| crystal | symmetry | system | functional | result |
|---|---|---|---|---|
| NbS (niobium sulfide) | P-6m2, #187 | -2% biaxial strain parallel to (10-10) | r²SCAN | electronic density of states near the Fermi level (within about 0.2 eV) 0.571 states/eV per atom; average electron speed at the Fermi level 5.907 10⁵ m/s; strain energy per atom 15.17 meV/atom; average of the two in-plane principal stresses (tension taken as positive) -7.909 GPa |
| TiW₂Mn intermetallic | P4/nmm, #129 | +2.4% biaxial strain parallel to (001) | MGGAC | electronic density of states near the Fermi level (within about 0.2 eV) 0.519 states/eV per atom |
| TaSSe | - | two-dimensional crystal, +3% uniaxial strain along the shortest lattice vector | r²SCAN | electronic density of states near the Fermi level (within about 0.2 eV) 0.798 states/eV per atom; strain energy per atom 8.960 meV/atom; uniaxial stress (tension positive) 2.818 N/m |
| ScNi₄Zn intermetallic | F-43m, #216 | -0.75% biaxial strain parallel to (001) | SG4 | electronic density of states near the Fermi level (within about 0.2 eV) 0.641 states/eV per atom |
| Mg₂Au₃Ag₄ intermetallic | C2/m, #12 | under an applied pressure of 20 GPa | HSE06 | electronic density of states near the Fermi level (within about 0.2 eV) 0.206 states/eV per atom |
| MgLu₂S₃ (magnesium lutetium sulfide) | P-3m1, #164 | - | r²SCAN | electronic density of states near the Fermi level (within about 0.2 eV) 0.247 states/eV per atom; G_VRH 50.78 GPa; polycrystalline Young's modulus (Hill) 129.1 GPa; C11 152.2 GPa; C12 58.73 GPa; C13 67.88 GPa |
| Ta4Nb3 | P6/mmm | - | GGA-PBEsol | electronic density of states near the Fermi level (within about 0.2 eV) 0.991 states/eV per atom; G_VRH 50.23 GPa; polycrystalline Young's modulus (Hill) 138.7 GPa; C11 276.2 GPa; C12 151.2 GPa; C13 144.2 GPa |
| Sn₃Ge₂Si₃ | P3m1, #156 | under an applied pressure of 2 GPa | AM05+SOC | electronic density of states near the Fermi level (within about 0.2 eV) 0.184 states/eV per atom |